First-principles data

wurtzite GaN, substitutional B on the Ga site neighboring F at an interstitial site, charge 0, C1 but nearly Cs symmetry, local vibrational mode: the 3rd highest of 7 | DFT (r2SCAN) (remark: may lie within the host's longitudinal optical band) | mode kinetic energy fraction on the defect B: 0.38 | mode kinetic energy fraction on N at 1.63 Å from the defect's B: 0.28 | KE(N)/KE(mode) for N at 1.62 Å from defect B (higher ratio of 2 such atoms): 0.04 | fractional contribution to the mode's kinetic energy from the smaller contributor of 2 nitrogen atoms 1.62 Å from the defect's boron: 0.04 | angle between the c axis and the displacement of the defect B atom: 87 degrees